Crystal & Symmetry & Theory & Formation energy from the elements [eV/atom] & experiment \\
\hline
Cr$_{2}$Mo$_{3}$O$_{12}$ (chromium molybdate) & #60 & r²SCAN & -2.2 & - \\
LaRh$_{2}$B$_{2}$ & #70 & r²SCAN & -0.8 & - \\
Au7Al4S10 & Ibam & r²SCAN & -0.6 & - \\
Y$_{2}$O$_{2}$Te (yttrium oxytelluride) & #164 & r²SCAN & -3.2 & - \\
Ni18SiSb17 & Cm & r²SCAN & -0.2 & - \\
YHfN2 & P4/mmm & r²SCAN & -1.9 & - \\
TiO$_{2}$ (titania) & #12 & r²SCAN & -3.3 & TiO2 (phase not stated): formation enthalpy -944.7 kJ/mol (298 K) \\
Nb2BS2 & R-3m & r²SCAN+rVV10 & -1.0 & - \\
Zr$_{6}$TlAl$_{6}$C$_{9}$Sb$_{2}$ & #164 & r²SCAN & -0.6 & - \\
CaPbCu$_{6}$Al$_{8}$O$_{24}$ & #200 & r²SCAN & -2.1 & - \\
Zr$_{5}$MoN$_{6}$ & #12 & r²SCAN & -1.7 & - \\
H-lanthanum borate & #11 & r²SCAN & -3.3 & - \\
Nb$_{4}$RuRh$_{3}$Ge$_{4}$ & #215 & r²SCAN & -0.6 & - \\
SrLaAlGeO$_{6}$ & #99 & GGA-PBEsol & -2.9 & - \\
Mg$_{5}$SnV$_{12}$O$_{36}$ & #12 & r²SCAN & -2.6 & - \\
AgAu$_{2}$NbTe$_{4}$ & #111 & r²SCAN+rVV10 & -0.2 & - \\